Computed values

At the HSEsol level, the ordered Sn0.5Si0.5O2 (100) surface in I-4 (slab thickness = 10.5 Å) shows an electron affinity of 5.0 eV.
At the PBE+D3(BJ) level, a sheet of Bi2Te3 in R-3m (1 layer) shows an electron affinity of 4.3 eV. In experiments on Bi2Te3 (R-3m), the electron affinity is 5.2 eV.
According to HSE03, the (010) surface of SnGeSiN4 in P21/m (7.9 Å film) has an electron affinity of 5.3 eV.
According to MS2, a freestanding sheet of Bi2Te2Se in R-3m (2 ML) has an electron affinity of 4.6 eV.
According to DFT (LDA), a freestanding sheet of MoS2 has an electron affinity of 4.3 eV.
According to LAK, the rock salt ScN (001) surface (slab thickness = 18.0 Å) has an electron affinity of 3.4 eV.
According to DFT (PBE), the TaNbO5 (010) surface in P2_1/m (slab thickness = 9.6 Å) has an electron affinity of 4.1 eV.
At the DFT (PBE) level, the Li2HfO3 (010) surface in C2/c (slab thickness = 8.9 Å) shows an electron affinity of 2.3 eV.
At the revPBE+D3(BJ) level, the antifluorite Na2Te (110) surface (slab thickness = 12.9 Å) shows an electron affinity of 2.4 eV.
According to DFT (r2SCAN), the ordered Sc0.5In0.5N (11-20) surface in R-3m (slab thickness = 8.2 Å) has an electron affinity of 3.7 eV.
According to DFT (PBE), a sheet of BiSb3Te4Se2 (remark: doubtful) has an electron affinity of 4.3 eV.
At the DFT (LDA) level, a freestanding sheet of β-GaSe (4 ML) shows an electron affinity of 4.5 eV. Experimentally, GaSe (phase not stated) has an electron affinity of 3.35 eV.
At the revPBE+D3(BJ) level, the (100) surface of monoclinic InGaO3 in C2/m (6.5 Å film) shows an electron affinity of 4.8 eV.
According to DFT (LDA), the zinc blende Si0.5Ge0.5 (110) surface (7.9-Å-thick slab passivated with hydrogen) has an electron affinity of 3.2 eV.
According to hybrid DFT (HSE06), the CrF2 (010) surface in P2_1/c (slab thickness = 9.3 Å) has an electron affinity of 3.2 eV.
According to DFT (LDA), a freestanding sheet of PtSnMoSe6 in R3 (2 ML) (remark: doubtful: the cells may differ in a second way, such as a distortion that only some of them made, so their differences needn't come from the stated change) has an electron affinity of 5.4 eV.